Task: estimate the transition-state theory on HSE06//r2SCAN+rVV10 with r2SCAN+rVV10's prefactor result for a lone Al adatom on pristine Si(100) (asymmetric dimers, p(2×2) periodicity) (remark: the same calculation in r2SCAN+rVV10 missed its lab check on barriers; may depend on the cell and k-mesh).
Answer: single-path hopping rate in the second most favorable direction at 25 °C 140 s⁻¹, single-path hopping rate in the second most favorable direction at 100 °C 21000 s⁻¹, single-path hopping rate in the second most favorable direction at 250 °C 6.7e+06 s⁻¹ and single-path hopping rate in the second most favorable direction at 400 °C 1.6e+08 s⁻¹

Task: estimate the transition-state theory on PBEsol with r2SCAN+rVV10's prefactor result for a single Cu adatom on Cu(110) under 3% biaxial tensile strain (remark: not checked against measurements).
Answer: single-path hopping rate in the second most favorable direction at 25 °C 5e-10 s⁻¹, single-path hopping rate in the second most favorable direction at 100 °C 1.2e-05 s⁻¹, single-path hopping rate in the second most favorable direction at 250 °C 1.2 s⁻¹ and single-path hopping rate in the second most favorable direction at 400 °C 670 s⁻¹